Calculated properties

We ran AM05 on CrSi2 (I4/mmm) (remark: doubtful: it includes the strain energy of another functional's geometry) and found that its formation energy is -0.5 eV/atom. Measurements on CrSi2 (P6222) find a formation enthalpy of -23.1 kcal/mol, or -0.334 eV/atom (298 K).
We ran DFT-LDA on W2O5 (Cmmm) and found that its formation energy is -2.5 eV/atom. In experiments on W2O5 (phase not stated), the formation enthalpy is -1410 kJ/mol (298 K).